Calculations on a surface Al atom (bonded to 4 O and 2 F; 2.7 Å below the surface's top heavy atom) of amorphous Al2O3 with 7.2 F atoms/nm² with HSE06 ΔSCF on r2SCAN+rVV10 geometries (remark: its lab check passed, but had no case like this; one small patch, and a learned potential made the glass; the surface is metastable, as it has a lower form) yield an Al 2p3/2 binding energy shift relative to the substrate peak of 0.76 eV. With PBEsol ΔSCF on r2SCAN+rVV10 geometries, we obtain for a surface Al atom (bonded to 6 Ru and 4 Al, and to Cl of the adsorbate; level with the adsorbate-free surface's top heavy atom) beside reacted AlMe2Cl (split into C2H6Al (on Ru) and Cl (on Al and Ru)) on clean RuAl(110) surface (areal coverage of 1.00 per square nanometer) (remark: its lab check passed, but had no case like this; other products may be lower) an Al 2p3/2 binding energy shift relative to the substrate peak of 0.76 eV.